{"compound": "hydroxylated wurtzite ZnO(0001) (5.6 bridging OH/nm²)", "system": "surface Zn atom (bonded to 3 O, and to N of the adsorbate; 1.1 Å below the adsorbate-free surface's top heavy atom) beside the adsorbed product of the step O-H* + Ga(NMe2)3 → O-Ga(NMe2)2* + HNMe2, coverage 0.92 per nm²", "method": "r2SCAN ΔSCF on r2SCAN+rVV10 geometries", "remark": "its lab check passed, but had no case like this; the slab has an unscreened polarization field; the product may have lower forms; less sure, as electrons probably drifted into a level that the hole pulls down", "final-state (screening) part of the Zn 2p3/2 shift (relative to the substrate's own line) [eV]": 0.04}